compound & case & theory & remark & result \\
\hline
β-Si$_3$N$_4$(0001) (6.0 NH$_2$/nm², 6.0 NH/nm²) & surface N atom (bonded to 2 H and Si, and to In of the adsorbate; donating an H bond to N; level with the adsorbate-free surface's top heavy atom) beside the adsorbed product of the step N-H* + InMe3 → N-InMe2* + CH4, coverage 0.67 × 10¹⁴ cm⁻² & PBEsol ΔSCF on r2SCAN+rVV10 geometries & its lab check passed, but had no case like this; the product may have lower forms & E$_B$(N 1s) (adsorbate-free surface E$_{vac}$ = 0, calibrated to one experimental line) 402.50 eV; N 1s CLS relative to the substrate component 1.95 eV \\
amorphous HfO2 with 6.7 OH per nm² & N atom (in C8H25N4Sn; bonded to 2 C and Sn) of reacted Sn(NMe2)4 (turned into C8H25N4Sn (with H from the slab, on Hf and O)), coverage 0.84 per nm² & PBEsol ΔSCF on r2SCAN+rVV10 geometries & its lab check passed, but had no case like this; one small patch, and a learned potential made the glass; other products may be lower & E$_B$(N 1s) (adsorbate-free surface E$_{vac}$ = 0, calibrated to one experimental line) 402.58 eV \\
AlN(0001) with NH$_3$ adsorbed on a quarter of the first-layer Al atoms and NH$_2$ on all the others & surface N atom (bonded to 2 H and N; accepting an H bond from N, donating an H bond to F; 1.1 Å above the adsorbate-free surface's top heavy atom) beside reacted F2 (split into HF (with H from the slab, with no bond to the surface) and F (on Al)), coverage 1.00 × 10¹⁴ cm⁻² & r2SCAN ΔSCF on r2SCAN+rVV10 geometries & its lab check passed, but had no case like this; the slab has an unscreened polarization field; the slab's own field lowers the top's lines by roughly 0.55 eV against the substrate's; other products may be lower & E$_B$(N 1s) (adsorbate-free surface E$_{vac}$ = 0, calibrated to one experimental line) 404.35 eV; N 1s CLS relative to the substrate component 3.65 eV; N 1s initial-state shift vs. the substrate line 2.18 eV \\
gaseous (cyclopentadienyl)tris(dimethylamido)zirconium (ZrCp(NMe2)3) & N atom (bonded to 2 C and Zr; one of 3 alike), isolated molecular species & RPBE ΔSCF on r2SCAN+rVV10 geometries & its lab check passed, but lacked some of these elements & N 1s binding energy (referenced to the vacuum level, calibrated to one measured line) 402.82 eV; shift in N 1s core ionisation energy relative to nitrogen attached to 3 H in NH$_3$ gas -2.70 eV \\
TaN(001)/amorphous Al$_2$O$_3$/TaN(001) with an excess of 4.8 O atoms nm⁻² & mean line of the regular N atoms inside the electrode in a stack & LAK ΔSCF on r2SCAN geometries & one small model of the interface; the stack has a lower, rebuilt form & N 1s core-level binding energy referenced to E$_F$ and calibrated against one experimental peak 398.10 eV \\
silanol-terminated SiO$_2$ (α-cristobalite, (101) face) with 4.9 single ≡Si–OH sites per nm² & N atom (in C6H18N3O3Sn; bonded to 2 C and Sn; accepting an H bond from O; one of 3 alike) of the adsorbed product of the step O-Sn(NMe2)3* + O3 → O-Sn(NMe2)2(NMeCH2-OOOH)* (earlier: Sn(NMe2)4 binds at O-H and loses NMe2 as HNMe2), coverage 0.61 × 10¹⁴ cm⁻² & r2SCAN ΔSCF on r2SCAN+rVV10 geometries & its lab check passed, but had no case like this; the product may have lower forms & E$_B$(N 1s) (adsorbate-free surface E$_{vac}$ = 0, calibrated to one experimental line) 404.54 eV \\
clean Ru(0001) & N atom (in C6H6N; bonded to H and C, and to Ru of the surface) of the adsorbed product of the step aniline → NHPh* + H* (aniline dissociates at a bond to H), coverage 0.99 × 10¹⁴ cm⁻² & RPBE ΔSCF on r2SCAN+rVV10 geometries & its lab check passed, but had no case like this; the product may have lower forms & N 1s core-level binding energy relative to E$_F$ (calibrated against one experimental peak) 397.47 eV \\
bare Ir(111) & N atom (bonded to 2 H and N, and to Ir of the surface; one of 2 alike) of intact adsorbed N2H4, coverage 0.98 per nm² & RPBE ΔSCF on r2SCAN+rVV10 geometries & - & N 1s core-level binding energy relative to E$_F$ (calibrated against one experimental peak) 401.24 eV \\
bare amorphous InGaZnO4 & N atom (bonded to 2 C, and to Zn of the surface) of intact adsorbed pyridine, coverage 0.86 per nm² & PBEsol ΔSCF on r2SCAN+rVV10 geometries & its lab check passed, but had no case like this; one small patch, and a learned potential made the glass & E$_B$(N 1s) (adsorbate-free surface E$_{vac}$ = 0, calibrated to one experimental line) 406.04 eV \\
bare (110) face of RuAl & N atom (in C6H18N3Si; bonded to 2 C and Si; N-C 1.44 to 1.45 Å, N-Si 1.74 Å) of reacted SiH(NMe2)3 (split into C6H18N3Si (on Ru) and H (on Ru)), coverage 1.00 × 10¹⁴ cm⁻² & PBEsol ΔSCF on r2SCAN+rVV10 geometries & its lab check passed, but had no case like this; other products may be lower & N 1s core-level binding energy relative to E$_F$ (calibrated against one experimental peak) 398.32 eV \\
clean Rh(111) & N atom (bonded to 3 H, and to Rh of the surface) of intact adsorbed NH3, coverage 1.01 × 10¹⁴ cm⁻² & RPBE ΔSCF on r2SCAN+rVV10 geometries & - & N 1s core-level binding energy relative to E$_F$ (calibrated against one experimental peak) 400.01 eV \\
amorphous Al$_2$O$_3$ film with TiN(001) top and bottom electrodes & N atom (bonded to 5 Ti at 2.08 to 2.27 Å and 1 Al at 2.25 Å; in the electrode's outer plane) in a stack & PBEsol ΔSCF on r2SCAN geometries & atoms' shifts narrowly missed their lab check; one small model of the interface; the stack has a lower, rebuilt form & N 1s core-level binding energy referenced to E$_F$ and calibrated against one experimental peak 397.23 eV; N 1s BE shift vs. the electrode-interior average -0.14 eV; N 1s BE shift due to initial-state effects, relative to the average BE inside the electrode -0.12 eV; final-state relaxation contribution to the N 1s binding-energy shift with respect to the average line inside the electrode -0.02 eV \\
bare (110) face of NiAl & N atom (bonded to N and C, and to Al of the surface) of intact adsorbed benzotriazole, coverage 1.08 × 10¹⁴ cm⁻² & RPBE ΔSCF on r2SCAN+rVV10 geometries & its lab check passed, but had no case like this & N 1s core-level binding energy relative to E$_F$ (calibrated against one experimental peak) 399.48 eV \\
bare Cu(111) & N atom (bonded to 2 C and Si; one of 3 alike) of intact adsorbed SiH(NMe2)3, coverage 1.14 per nm² & PBEsol ΔSCF on r2SCAN+rVV10 geometries & its lab check passed, but had no case like this; the hole is probably overscreened in this small cell & N 1s core-level binding energy relative to E$_F$ (calibrated against one experimental peak) 398.95 eV \\
bare TiN(100) & surface N atom (bonded to 5 Ti, and to Mo of the adsorbate; level with the adsorbate-free surface's top heavy atom) beside the adsorbed product of the step MoCl5 → MoCl4* + Cl*, coverage 0.86 per nm² & PBEsol ΔSCF on r2SCAN+rVV10 geometries & its lab check passed, but had no case like this; the product may have lower forms & N 1s core-level binding energy relative to E$_F$ (calibrated against one experimental peak) 397.98 eV; N 1s CLS relative to the substrate component 0.55 eV \\
monoclinic ZrO$_2$(010) slab contacted on both sides by TiN(001), with a surplus of 5.5 O atoms nm⁻² & N atom (bonded to 5 Ti at 2.01 to 2.24 Å; in the electrode's outer plane) in a stack & PBEsol ΔSCF on r2SCAN geometries & atoms' shifts narrowly missed their lab check; one small model of the interface & N 1s core-level binding energy referenced to E$_F$ and calibrated against one experimental peak 396.67 eV; N 1s BE shift vs. the electrode-interior average -0.73 eV; N 1s BE shift due to initial-state effects, relative to the average BE inside the electrode -0.70 eV; final-state relaxation contribution to the N 1s binding-energy shift with respect to the average line inside the electrode -0.03 eV \\
clean, distorted cubic TaN(100) surface & N atom (in N2; bonded to N, and to Ta of the surface) of reacted N2O (split into N2 (on Ta) and O (on Ta)), coverage 0.65 × 10¹⁴ cm⁻² & r2SCAN ΔSCF on r2SCAN+rVV10 geometries & its lab check passed, but had no case like this; the thin slab distorts; the surface is metastable, as it has a lower form; the slab is probably too thin, so it may be 0.4 eV off; other products may be lower & N 1s core-level binding energy relative to E$_F$ (calibrated against one experimental peak) 400.21 eV; N 1s CLS relative to the substrate component 1.79 eV; N 1s initial-state shift vs. the substrate line 1.78 eV; core-hole screening contribution to the N 1s BE shift relative to the substrate signal 0.01 eV \\
OH-terminated amorphous Al$_2$O$_3$ (7.2 OH nm⁻²) & N atom (bonded to H, and to O and 2 Al of the surface) of intact adsorbed NH, coverage 0.90 × 10¹⁴ cm⁻² & PBEsol ΔSCF on r2SCAN+rVV10 geometries & one small patch, and a learned potential made the glass; the surface is metastable, as it has a lower form; at best metastable, as a reacted form is lower; a bond of the surface opens & E$_B$(N 1s) (adsorbate-free surface E$_{vac}$ = 0, calibrated to one experimental line) 404.67 eV \\
Si(100)-(2×1) with every dimer capped by one NH$_2$ and one H, the NH$_2$ groups aligned on one side of the row & surface N atom (bonded to 2 H and Si, and to Zr of the adsorbate; 0.1 Å above the adsorbate-free surface's top heavy atom; one of 2 alike) beside intact adsorbed ZrCl4, coverage 0.85 × 10¹⁴ cm⁻² & HSE06 ΔSCF on r2SCAN+rVV10 geometries & its lab check passed, but had no case like this & E$_B$(N 1s) (adsorbate-free surface E$_{vac}$ = 0, calibrated to one experimental line) 403.07 eV \\
clean C54-TiSi$_2$(001) & N atom (bonded to 3 Si) of intact adsorbed trisilylamine, coverage 0.64 × 10¹⁴ cm⁻² & PBEsol ΔSCF on r2SCAN+rVV10 geometries & its lab check passed, but had no case like this; the thin slab distorts; the surface is metastable, as it has a lower form; at best metastable, as a reacted form is lower; a bond of the surface opens & N 1s core-level binding energy relative to E$_F$ (calibrated against one experimental peak) 398.03 eV \\
bare (110) face of GaAs & N atom (in C6H18HfN3; bonded to 2 C and Hf; one of 2 alike) of the adsorbed product of the step Hf(NMe2)4 → Hf(NMe2)3* + NMe2*, coverage 0.74 × 10¹⁴ cm⁻² & PBEsol ΔSCF on r2SCAN+rVV10 geometries & its lab check passed, but had no case like this; the product may have lower forms & E$_B$(N 1s) (adsorbate-free surface E$_{vac}$ = 0, calibrated to one experimental line) 403.34 eV \\
gaseous N,N'-diisopropyl-N'',N''-dimethylguanidine (Hguan) & N atom (bonded to H and 2 C), isolated molecule & HSE06 ΔSCF on r2SCAN+rVV10 geometries & - & N 1s binding energy (referenced to the vacuum level, calibrated to one measured line) 404.66 eV; shift in N 1s core ionisation energy relative to nitrogen attached to 3 H in NH$_3$ gas -0.86 eV \\
clean hexagonal La$_2$O$_3$(0001) & N atom (in C6H18HfN3; bonded to 2 C and Hf, and to La of the surface) of the adsorbed product of the step Hf(NMe2)4 → Hf(NMe2)3* + NMe2*, coverage 0.83 × 10¹⁴ cm⁻² & PBEsol ΔSCF on r2SCAN+rVV10 geometries & its lab check passed, but had no case like this; the product may have lower forms; a little less sure, as it converged slowly & E$_B$(N 1s) (adsorbate-free surface E$_{vac}$ = 0, calibrated to one experimental line) 402.22 eV \\
hydroxylated wz-ZnO(0001) (5.6 μ-OH nm⁻²) & N atom (in C6H6N; bonded to H and C, and to Zn of the surface) of the adsorbed product of the step OH* + aniline → NHPh* + H2O, coverage 0.92 × 10¹⁴ cm⁻² & PBEsol ΔSCF on r2SCAN+rVV10 geometries & the slab has an unscreened polarization field; the slab's own field lowers the top's lines by roughly 0.2 eV against the substrate's; the product may have lower forms & E$_B$(N 1s) (adsorbate-free surface E$_{vac}$ = 0, calibrated to one experimental line) 400.95 eV \\
gaseous hydrazine (N2H4) & N atom (bonded to 2 H and N; one of 2 alike), isolated molecular species & PBEsol ΔSCF on r2SCAN+rVV10 geometries & - & N 1s binding energy (referenced to the vacuum level, calibrated to one measured line) 406.00 eV; shift in N 1s core ionisation energy relative to nitrogen attached to 3 H in NH$_3$ gas 0.48 eV \\
clean W(110) & N atom (bonded to O, and to 3 W of the surface) of intact adsorbed NO, coverage 0.88 × 10¹⁴ cm⁻² & PBEsol ΔSCF on r2SCAN+rVV10 geometries & its lab check passed, but had no case like this; at best metastable, as a reacted form is lower & N 1s core-level binding energy relative to E$_F$ (calibrated against one experimental peak) 398.52 eV \\
Mo(110) surface with a 1/2 ML (2×1) oxygen overlayer in threefold sites & N atom (in C2H6N; bonded to 2 C, and to 2 Mo of the surface) of the adsorbed product of the step Ti(NMe2)4 → Ti(NMe2)3* + NMe2*, coverage 0.89 × 10¹⁴ cm⁻² & PBEsol ΔSCF on r2SCAN+rVV10 geometries & its lab check passed, but had no case like this; the product may have lower forms & N 1s core-level binding energy relative to E$_F$ (calibrated against one experimental peak) 398.47 eV \\